Within optB88-vdW//rev-vdW-DF2, the reaction Ir(MeCp)(chd)* → Ir(chd)* + (MeCp)* on Ir(211) (chd: 1,3-cyclohexadiene) (remark: the same calculation in rev-vdW-DF2 missed its lab check) is found to have an activation energy from the adsorbed reactant of 0.89 eV and a transition-state energy referenced to the vapour-phase reactant of -3.88 eV.
Within optB88-vdW//rev-vdW-DF2, CH₃C(CH₂)OH* → CH₃C(CH)OH* + H* on Ru/Si-terminated RuSi(110) with the CsCl structure (remark: the same calculation in rev-vdW-DF2 missed its lab check) is found to have an activation energy from the adsorbed reactant of 1.10 eV and a transition-state energy referenced to the vapour-phase reactant of 0.17 eV.
Within r2SCAN+rVV10//rev-vdW-DF2, the elementary step COH* + * → CO* + H* on C54-TiSi₂(111) with Si termination (remark: the same calculation in rev-vdW-DF2 missed its lab check) is found to have an activation energy from the adsorbed reactant of 0.65 eV.
Within rev-vdW-DF2, *CH₃CH(CH₃)NC(CH₂)NCH(CH₃)CH₃ → *CH₃CH(CH₃)NCCH₂ + *CH₃CH(CH₃)N on the Si-terminated (111) facet of NiSi₂ (remark: this method missed its lab check) is found to have an activation energy from the adsorbed reactant of 0.98 eV.
SiClF₂(a) → SiF₂(a) + Cl(a) on the Si-terminated (112) face of the tetragonal polymorph of MoSi₂ was studied in rev-vdW-DF2 (remark: this method missed its lab check; the saddle has no imaginary mode on a rigid slab), where its activation energy from the adsorbed reactant equals 0.22 eV.
Within r2SCAN+rVV10//rev-vdW-DF2, scission of surface-bound Al(CH₃)₃ into surface-bound Al(CH₃)₂ and CH₃ on Ru(0001) predosed with Al to 13.8 atoms/nm² (1.02 nm² surface supercell) (remark: the same calculation in rev-vdW-DF2 missed its lab check on clean surfaces' barriers; an adsorbed state may be short-lived; the surface itself rearranges; the top lies below the separated reactants or products) is found to have an activation energy from the adsorbed reactant of -0.10 eV.
SiN(ads) → N(ads) + Si(ads) on CoSi(100) (Co/Si termination) was studied in RPBE//rev-vdW-DF2 (remark: the saddle has no imaginary mode on a rigid slab), where its activation energy from the adsorbed reactant equals 1.03 eV.
Within RPBE//rev-vdW-DF2, SiHI₂(a) → SiI₂(a) + H(a) on the Si-terminated (110) face of Mo₃Si is found to have an activation energy from the adsorbed reactant of 0.47 eV.